| compound | case | functional | remark | log10 of the frequency factor for reaction of the adsorbed molecule in s⁻¹ at 250 °C | log10(k/s⁻¹) from the adsorbed state at 250 °C |
|---|---|---|---|---|---|
| amorphous SiO₂ surface bearing 4.1 OH groups per nm² | reaction O-[C6H15Si]* + HfCl4 → O-HfCl3* + [C6H15Si]Cl at a full inhibitor layer of (tert-butyl)(dimethylamino)dimethylsilane (bound by SiMe2(tBu)(NMe2) + H* → SiC6H15* + C2H7N; 2.1 per nm²), less one molecule per cell,, A = 1.45 nm², P = 10 Pa | transition-state theory on r2SCAN+rVV10 | not checked against measurements; one patch of a glass that a learned potential made; the slab has a lower form; with estimated vibrations | 13.1 | -9.1 |